Ca6TeSe5 (C2/m) | r2SCAN+rVV10 | rms displacement at 298 K (Se, a): 0.092 Å | rms displacement at 298 K (Se, b): 0.092 Å | rms displacement at 298 K (Se, c): 0.092 Å
orthorhombic KSnAsS₅ (Pbam) | r2SCAN+rVV10 | rms displacement at 298 K (As, a): 0.148 Å | rms displacement at 298 K (As, b): 0.115 Å | rms displacement at 298 K (As, c): 0.153 Å | rms displacement at 298 K (S, a): 0.157 Å | rms displacement at 298 K (S, b): 0.136 Å | rms displacement at 298 K (S, c): 0.158 Å